With r2SCAN+rVV10, we obtain for C₅H₁₆Cl₂MgO₉P₂ [P-1, no. 2] a bulk/shear modulus ratio of 1.94, a longitudinal sound velocity of 3.78 km/s, a sound velocity vT (shear mode) of 2.09 km/s, an average acoustic velocity of 2.32 km/s, a Debye temperature θD of 323 K and a minimum lattice thermal conductivity κ_min of 0.96 W/m-K.
Calculations on pyrochlore Lu₂Sn₂O₇ with r2SCAN yield a bulk/shear modulus ratio of 1.83, a longitudinal sound velocity of 6.25 km/s, a sound velocity vT (shear mode) of 3.51 km/s, an average acoustic velocity of 3.91 km/s, a Debye temperature θD of 503 K and a minimum lattice thermal conductivity κ_min of 1.4 W/m-K.
Calculations on Mg₆PdAu [I4/mmm, no. 139] with r2SCAN (remark: metallic, and in good metals electrons carry most of the heat) yield a bulk/shear modulus ratio of 1.91, a longitudinal sound velocity of 4.42 km/s, a sound velocity vT (shear mode) of 2.45 km/s, an average acoustic velocity of 2.73 km/s, a Debye temperature θD of 304 K and a minimum lattice thermal conductivity κ_min of 0.72 W/m-K.
Calculations on Ni₆PtSb [Fm-3m, no. 225] with r2SCAN (remark: metallic, and in good metals electrons carry most of the heat) yield a bulk/shear modulus ratio of 2.36, a longitudinal sound velocity of 5.20 km/s, a sound velocity vT (shear mode) of 2.70 km/s, an average acoustic velocity of 3.03 km/s, a Debye temperature θD of 391 K and a minimum lattice thermal conductivity κ_min of 1.1 W/m-K.
Calculations on Ca₃Pd₇P₂ [Cmmm, no. 65] with r2SCAN (remark: metallic, and in good metals electrons carry most of the heat) yield a bulk/shear modulus ratio of 3.18, a longitudinal sound velocity of 4.60 km/s, a sound velocity vT (shear mode) of 2.16 km/s, an average acoustic velocity of 2.43 km/s, a Debye temperature θD of 277 K and a minimum lattice thermal conductivity κ_min of 0.72 W/m-K.
With r2SCAN, we obtain for LaPd2Zn3 [P6/mmm] (remark: metallic, and in good metals electrons carry most of the heat) a bulk/shear modulus ratio of 3.11, a longitudinal sound velocity of 4.22 km/s, a sound velocity vT (shear mode) of 2.00 km/s, an average acoustic velocity of 2.25 km/s, a Debye temperature θD of 255 K and a minimum lattice thermal conductivity κ_min of 0.66 W/m-K.
Calculations on VW₄Mo₃ [Immm, no. 71] with r2SCAN (remark: metallic, and in good metals electrons carry most of the heat) yield a bulk/shear modulus ratio of 2.12, a longitudinal sound velocity of 5.70 km/s, a sound velocity vT (shear mode) of 3.07 km/s, an average acoustic velocity of 3.43 km/s, a Debye temperature θD of 409 K and a minimum lattice thermal conductivity κ_min of 1.1 W/m-K.
Calculations on Na₂Cd(PO₄)F [Pnma, no. 62] with r2SCAN yield a bulk/shear modulus ratio of 1.98, a longitudinal sound velocity of 5.64 km/s, a sound velocity vT (shear mode) of 3.10 km/s, an average acoustic velocity of 3.46 km/s, a Debye temperature θD of 443 K and a minimum lattice thermal conductivity κ_min of 1.2 W/m-K.